| formula | case | functional | remark | ground-state Bader charge of Ru [e] | Bader charge on Ru in the core-hole state, including the charge of the hole [e] |
|---|---|---|---|---|---|
| bare Ru(0001) | surface Ru atom (bonded to 9 Ru, and to 2 C of the adsorbate; 0.1 Å above the adsorbate-free surface's top heavy atom) beside intact adsorbed Pt(MeCp)Me3, coverage 0.99 per nm² | r²SCAN on r²SCAN+rVV10 geometries | partly dissociated, with a bond stretched by over 18%; at best metastable, as a reacted form is lower | 0.12 | -0.17 |